AlGaN₂ (0001̄) contacted by TaPt₂ | r2SCAN with HSE06 band edges (remark: this method failed its lab check) | n-SBH: 2.29 eV | p-SBH: 1.89 eV
substitutional Te on the Ge site at the NiGe(101)/Ge(111) interface, incorporated dose: 0.9x10^14 at/cm2 | r2SCAN (remark: the reference site may not be converged; an idealized interface; this method failed its lab check) | E_seg (from bulk Ge): -2.55 eV | interface segregation energy with respect to a bulk-like site in NiGe: -1.31 eV
CaSn₀.₂₅Zr₀.₇₅O₃/BaTiO₃ heterostructure grown on BaTiO₃(001) | a dielectric-dependent hybrid+SOC | ΔEv (CaSn0.25Zr0.75O3 relative to BaTiO3): -0.898 eV | calculated band gap of CaSn0.25Zr0.75O3: 6.490 eV | calculated band gap of BaTiO₃: 3.187 eV
GaSb (001) contacted by WB | r2SCAN | interface energy E_int: 1.79 J m-2
Zn-doped Ag | r2SCAN | SFE change per unit solute content: -0.376 mJ/m² per at.% | γSF of the pure metal: 18.212 mJ/m² | solute misfit volume: -3.119 Å3
CdS (0001) contacted by Pt₃Ga | r2SCAN with HSE06 band edges (remark: this method failed its lab check) | n-SBH: 0.82 eV | p-SBH: 1.34 eV
tetragonal TiAlN₂ (001) [rock salt (100)] on a rhombohedral InF₃ (011̄2) substrate | r2SCAN+rVV10 with HSE06 band edges (remark: this method failed a lab check: a barrier's change between two metals on one substrate) | n-SBH: -0.08 eV | p-SBH: 6.51 eV
tetragonal Hf₃Ge (100) on a scheelite CaWO₄ (001) substrate | r2SCAN+rVV10 with HSE06 band edges (remark: this method failed a lab check: a barrier's change between two metals on one substrate) | n-SBH: 0.40 eV | p-SBH: 5.18 eV
trigonal Ag₂F (101̄0) on an InSe (0001) [P6₃/mmc] substrate | r2SCAN+rVV10 with HSE06 band edges (remark: this method failed a lab check: a barrier's change between two metals on one substrate) | n-SBH: -0.23 eV | p-SBH: 1.35 eV
Ni (001) coating on C (0001) (graphite structure) | r2SCAN+rVV10 | metal–substrate distance: 1.99 Å
I4/mmm Sr4As2O(110) on F-43m ScPtSb(110) | r2SCAN+rVV10 with HSE06 band edges | ΔEv (Sr₄As₂O relative to ScPtSb): -1.08 eV | ΔEc (Sr₄As₂O relative to ScPtSb): -0.10 eV
film of a-Dy₀.₈Ta₀.₂O₁.₇ on GaN | r2SCAN with hybrid band edges (remark: a learned potential made the glass; 4f levels left out) | ΔEv (GaN relative to Dy₀.₈Ta₀.₂O₁.₇): 0.981 eV
crystalline Mo3W on amorphous ZrO2 with 2 O/nm² between them | r2SCAN (remark: a learned potential made the glass; this method failed its lab check) | effective work function (EWF): 3.873 eV
Pm-3m VRh3(110) on F-43m BN(110) | r2SCAN+rVV10 (remark: this method failed a lab check: work of separation) | work of separation: 2.83 J m-2
PdTi on a-HfO₂ | r2SCAN with HSE06 band edges (remark: a learned potential made the glass; doubtful) | p-SBH: 4.094 eV
triclinic Te₃SeO₈ (001)/monoclinic Y₂SiO₅ (201̄) interface | r2SCAN+rVV10 | work of separation: 0.79 J m-2 | shortest film–substrate distance: 2.16 Å | interface dipole potential: -0.16 eV